Computed values

Task: estimate the DFT-r2SCAN result for Mn solute at the Σ7(321)[-111] STGB of fcc Rh (substituting for Rh 2.4 Å from the boundary plane, one solute atom per 0.81 nm²) (remark: this method missed its lab check).
Answer: segregation energy from substitutional solution in bulk rhodium (negative when the solute is bound) 0.00 eV

Task: estimate the DFT-r2SCAN result for Cl segregant at the Ti-terminated Rh(111)/TiN(111) coincidence interface (one solute atom per 1.00 nm², matched at 16:13 surface cells, rotated by 13.9°, TiN strained by -0.4% and -0.4%) (remark: not checked against measurements; an idealized interface, with no sites tried inside the TiN).
Answer: segregation energy at the most stable site, relative to a substitutional site in bulk Rh (negative = favorable segregation) -0.76 eV